Computed values

| crystal | case | method | effective number of nearest neighbors of O | average bond length lav of O [Å] |
|---|---|---|---|---|
| (Sc, P)-codoped t-HfO2 (P42/nmc) with dopants on 3.12% and 3.12% of cation sites, respectively | relaxed lattice parameters and positions (zero stress), one Hf30ScPO64 SQS, no configurational averaging | r²SCAN+rVV10 | 3.2 | 2.094 |
| Al-Ta co-doped Pbcn HfO2 (6.25 cat.% Al, 6.25 cat.% Ta) | polar-phase (001) in-plane lattice, ε∥ = -2%, this phase in its lowest-energy epitaxial orientation, single quasirandom Hf28Al2Ta2O64 supercell | r²SCAN+rVV10 | 2.9 | 2.059 |